Simulation summary

compound  system  theory  energy of the transition state relative to the gas-phase reactant [eV]
reaction Mo(CH2CHCH2)Cp(CO)2* → Mo(CH2CCH2)Cp(CO)2* + H* on Mo(321) precovered with 10.8 NH per nm²  surface cell area 1.67 nm²  RPBE//rev-vdW-DF2  1.78